| formula | symmetry | method | cell volume per atom [Å³/atom] |
|---|---|---|---|
| tetragonal BeMgSn<sub>2</sub>As<sub>4</sub> | I-42m | PET-OMAD-S (machine-learned potential) | 25 |